Calculated properties

formula & space group & theory & crystal cohesive energy [eV atom⁻¹] \\
\hline
antifluorite Mg$_2$Sn & Fm$\bar{3}$m & r²SCAN & 2.49 \\